When V₅B₂Si (I4/mcm) is calculated with LDA (VWN), the density of states within about 0.4 eV of the Fermi energy is 0.453 states/eV per atom.